Q: What does SG4 give for rhombohedral Ca2RuZn3 in R-3m, no. 166?
A: The density of electronic states g(E) within roughly 0.2 eV on either side of the Fermi level is 0.527 states/eV per atom.

Q: What does HISS give for ScRuGa5 in P4/mmm?
A: The density of electronic states g(E) within roughly 0.2 eV on either side of the Fermi level is 0.273 states/eV per atom.

Q: What does N12 give for tetragonal Ni6AlAs in P4/mmm, no. 123?
A: The density of electronic states g(E) within roughly 0.2 eV on either side of the Fermi level is 0.676 states/eV per atom.

Task: estimate the GAM result for tetragonal Pd4Zn2CdSn in P4/mmm, no. 123.
Answer: density of electronic states g(E) within roughly 0.2 eV on either side of the Fermi level 0.399 states/eV per atom

Task: estimate the rSCAN result for tetragonal TaNbAgNi in P4mm, no. 99.
Answer: density of electronic states g(E) within roughly 0.2 eV on either side of the Fermi level 0.736 states/eV per atom and Fermi velocity averaged over the Fermi surface 2.938 10⁵ m/s

Task: estimate the PBEsol result for trigonal PbCr2O6 in P-31m, no. 162.
Answer: density of electronic states g(E) within roughly 0.2 eV on either side of the Fermi level 0.476 states/eV per atom, spin polarisation near the Fermi level 93.87 %, modulus of rigidity (Hill average) 46.45 GPa, E_VRH 119.6 GPa, c11 232.9 GPa and c12 114.0 GPa

Task: estimate the HSE06 result for TaW2Nb in Pm (on the lattice of TaW2Mo).
Answer: density of electronic states g(E) within roughly 0.2 eV on either side of the Fermi level 0.614 states/eV per atom and Fermi velocity averaged over the Fermi surface 6.240 10⁵ m/s

Q: What does HSE06 give for orthorhombic ScZr4Mg in Cmmm, no. 65?
A: The density of electronic states g(E) within roughly 0.2 eV on either side of the Fermi level is 0.738 states/eV per atom.

Task: estimate the MS-PBEl result for tetragonal TiIrAgAl6 in P4mm, no. 99 (in the unit cell of TiIrCuAl6).
Answer: density of electronic states g(E) within roughly 0.2 eV on either side of the Fermi level 0.377 states/eV per atom

Task: estimate the PBEsol result for PbTe3 in P4/mmm (on the lattice of SnTe3) (remark: doubtful).
Answer: density of electronic states g(E) within roughly 0.2 eV on either side of the Fermi level 0.452 states/eV per atom and Fermi velocity averaged over the Fermi surface 10.07 10⁵ m/s

Task: estimate the HSE06 result for orthorhombic ordered Hf0.75Zr0.25 in Cmmm, no. 65.
Answer: density of electronic states g(E) within roughly 0.2 eV on either side of the Fermi level 1.097 states/eV per atom and Fermi velocity averaged over the Fermi surface 4.809 10⁵ m/s

Task: estimate the AM05 result for tetragonal TiMoCu in P4/nmm, no. 129.
Answer: density of electronic states g(E) within roughly 0.2 eV on either side of the Fermi level 0.520 states/eV per atom

Q: What does r²SCAN-L give for hexagonal Ti2Sn in P63/mmc, no. 194 (+1.5% isotropic strain within the (0001) plane)?
A: The density of electronic states g(E) within roughly 0.2 eV on either side of the Fermi level is 0.597 states/eV per atom, the E_strain is 7.140 meV atom⁻¹ and the mean in-plane normal stress in the tension-positive convention is 4.204 GPa.

Task: estimate the mBEEF result for gray tin (Sn) (+2% biaxial strain in (111), no Poisson relaxation).
Answer: density of electronic states g(E) within roughly 0.2 eV on either side of the Fermi level 0.064 states/eV per atom, E_strain 6.647 meV atom⁻¹ and mean in-plane normal stress in the tension-positive convention 1.528 GPa

Q: What does r2SCAN give for Pt2Mo-type MoNi2?
A: The density of electronic states g(E) within roughly 0.2 eV on either side of the Fermi level is 0.680 states/eV per atom, the Fermi velocity averaged over the Fermi surface is 4.019 10⁵ m/s, the modulus of rigidity (Hill average) is 100.0 GPa, the E_VRH is 265.3 GPa, the Poisson's ratio (Voigt–Reuss–Hill average) is 0.326 and the longitudinal wave speed cL in a polycrystal is 6.288 km s⁻¹.

Q: What does optB86b-vdW give for Pd5Mn in Cmmm?
A: The density of electronic states g(E) within roughly 0.2 eV on either side of the Fermi level is 1.145 states/eV per atom, the spin polarisation near the Fermi level is 11.18 % and the maximum spin magnetic moment on a single atom is 3.857 μB.